r2SCAN+rVV10 run on α-cristobalite SiO₂(101) surface with 4.9 single silanol groups per nm², band of the O-H stretch of weakly hydrogen-bonded OH bonded to Si and Zn (one mode per cell) at the reacting site after the step Zn-O-H* + Hf(NMe2)4 → Zn-O-Hf(NMe2)3* + HNMe2 (earlier: ZnMe2 binds at O-H and loses Me as CH4, then H2O replaces the grafted group's Me with OH, releasing CH4), cell area 1.6 nm² (remark: not checked against measurements; the product may have lower forms) finished: out-of-plane IR intensity per cell = 2.0 km/mol
r2SCAN+rVV10 run on a-Si₃N₄ with NH₂ and NH surface densities of 4.3 and 4.3 nm⁻², band of the symmetric N-H stretch of NH2 bonded to Si (the higher in wavenumber of 2 such; one mode per cell) at the reacting site after the step N-H* + SiMe3(NMe2) → N-SiMe3* + HNMe2, cell area 1.2 nm² (remark: not checked against measurements; one small patch, and a learned potential made the glass; the product may have lower forms) finished: out-of-plane IR intensity per cell = 1.8 km/mol
r2SCAN+rVV10 run on surface-hydroxylated α-Al₂O₃(11̄02) with both non-bridging (4.1 nm⁻²) and bridging (4.1 nm⁻²) OH, band of the O-H stretch of hydrogen-bonded OH bonded to three Al (the higher in wavenumber of 2 such; one mode per cell) at the reacting site after the step O-H* + HfCl4 → O-HfCl3* + HCl, cell area 1.2 nm² (remark: not checked against measurements; the product may have lower forms) finished: out-of-plane IR intensity per cell = 99 km/mol
DFT-PBEsol run on adsorbate-free Ir(111), band of the O-H stretch of OH bonded to two Ir (one mode per cell) at the reacting site before the step OH* → O* + H* (earlier: OH is adsorbed alone), cell area 1.0 nm² (remark: not checked against measurements) finished: out-of-plane IR intensity per cell = 4.5 km/mol
rev-vdW-DF2 run on clean 2×1-reconstructed Si₀.₅Ge₀.₅(001) surface, band of the bend of SiH bonded to Ge and two Si (2 modes per cell) at the reacting site after the step AsH3(g) → AsH2* + H* (at the two atoms of one dimer (bare Si and bare Si)), cell area 2.5 nm² (remark: not checked against measurements; the product may have lower forms) finished: out-of-plane IR intensity per cell = 0.0 km/mol
rev-vdW-DF2 run on adsorbate-free rutile SnO₂(110), band of the antisymmetric Sn-O stretch of O bonded to Hf and three Sn (the lower in wavenumber of 2 such; one mode per cell) at the reacting site after the step HfCl4 → HfCl3* + Cl*, cell area 1.3 nm² (remark: not checked against measurements; the product may have lower forms; less sure, as it couples to atoms that were held) finished: out-of-plane IR intensity per cell = 0.0 km/mol
DFT-PBEsol run on AlN(10-10), with one NH2 on each top Al and one H on each top N, band of the scissor of NH2 bonded to Al (the lower in wavenumber of 2 such; 2 modes per cell) at the reacting site after the step N-H* + N-Hf(NH2)3* → (N)2Hf(NH2)2* + NH3 (earlier: HfCl4 binds at N-H and loses Cl as HCl, then NH3 replaces the grafted group's Cl with NH2, releasing HCl (three times)), 0.9 nm² cell (remark: not checked against measurements; the product may have lower forms; rough, from few k-points) finished: in-plane infrared intensity I_x + I_y per cell = 7.6 km/mol
DFT-PBEsol run on bare monoclinic HfO2(-111), band of the Si-O stretch of O bonded to two Hf and Si (mixed with the skeletal bend at Si bonded to three C and O; one mode per cell) at the reacting site after the step SiMe3Cl → SiMe3* + Cl*, 1.3 nm² cell (remark: not checked against measurements; the product may have lower forms) finished: out-of-plane IR intensity per cell = 160 km/mol
DFT-PBEsol run on bare germanium (001) surface with a 2×1 reconstruction, band of the wag of PH2 bonded to Ge (one mode per cell) at the reacting site after the step PH3(g) → PH2* + H* (at the two atoms of one dimer (bare Ge and bare Ge)), cell area 2.6 nm² (remark: not checked against measurements; the product may have lower forms) finished: out-of-plane IR intensity per cell = 1.0 km/mol
DFT-PBEsol run on clean Si0.25Ge0.75(001)-2×1, band of the Si-H stretch of SiH bonded to two Ge and Si (one mode per cell) at the reacting site after the step PH3(g) → PH2* + H* (at the two atoms of one dimer (bare Si and bare Si)), 2.5 nm² cell (remark: not checked against measurements; the product may have lower forms) finished: out-of-plane IR intensity per cell = 10 km/mol
r2SCAN+rVV10 run on Si(100)-(2×1):H,OH (one of each per dimer, OH at the same end of every dimer in a row), band of the O-H stretch of hydrogen-bonded OH bonded to Si (one mode per cell) at the reacting site before the step O-H* + O-MoO2Cl* → (O)2MoO2* + HCl (earlier: MoO2Cl2 binds at O-H and loses Cl as HCl), cell area 1.2 nm² (remark: not checked against measurements) finished: out-of-plane IR intensity per cell = 75 km/mol
r2SCAN+rVV10 run on adsorbate-free Mo(110), band of the rock of CH3 bonded to Al (mixed with the rock of CH3 bonded to Al and Mo; the higher in wavenumber of 2 such; one mode per cell) at the reacting site after the step AlMe3 → AlMe2* + Me*, cell area 1.1 nm² (remark: not checked against measurements; the product may have lower forms) finished: out-of-plane IR intensity per cell = 14 km/mol
rev-vdW-DF2 run on amorphous InGaZnO4 with 6.9 OH per nm², band of the O-H stretch of hydrogen-bonded OH bonded to Ga and In (the higher in wavenumber of 2 such; one mode per cell) at the reacting site after the step O-H* + O-WF5* → (O)2WF4* + HF (earlier: WF6 binds at O-H and loses F as HF), 1.2 nm² cell (remark: not checked against measurements; one small patch, and a learned potential made the glass; the product may have lower forms) finished: out-of-plane IR intensity per cell = 0.2 km/mol
rev-vdW-DF2 run on bare Cu(111), band of the N-H stretch of NH bonded to C and two Cu (one mode per cell) at the reacting site after the step aniline → NHPh* + H* (aniline dissociates at a bond to H), 0.9 nm² cell (remark: not checked against measurements; the product may have lower forms) finished: out-of-plane IR intensity per cell = 0.5 km/mol
r2SCAN+rVV10 run on (0001)-oriented hexagonal La₂O₃ with a hydroxylated surface (OH coverage: 10.0 nm⁻²), band of the O-H stretch of OH bonded to three La (the lower in wavenumber of 2 such; one mode per cell) at the reacting site before the step O-H* + MoO2Cl2 → O-MoO2Cl* + HCl, cell area 1.2 nm² (remark: not checked against measurements; one of several forms of this termination) finished: out-of-plane IR intensity per cell = 5.4 km/mol
r2SCAN+rVV10 run on bare Ru(0001), band of the Si-C stretch of CH3 bonded to Si (one mode per cell) at the reacting site before the step Cl* + SiMe3* → SiMe3Cl (earlier: SiMe3Cl dissociates at its bond to Cl), 1.0 nm² cell (remark: not checked against measurements) finished: out-of-plane IR intensity per cell = 1.9 km/mol